PET-MAD-S 1.6 (machine-learned potential) gives Zr4CN3 [Pm-3m] (-4.5% biaxial strain in the (001) plane, other dimensions held) an energy relative to the unstrained cell of 103.9 meV/atom and a mean in-plane stress, positive in tension of -34.18 GPa.
SevenNet-l3i5 (machine-learned potential) gives PtCu [P4/mmm] (+0.75% shear, axes [100] and [001]) an energy relative to the unstrained cell of 0.251 meV/atom and a shear stress of 0.779 GPa.